Simulation summary

According to OFR2, Os3CoV4 (Im-3m, #229) (remark: doubtful: it includes the strain energy of another functional's geometry) has a formation energy referenced to the Pm-3m phases of VCo and VOs of -27.07 meV per atom.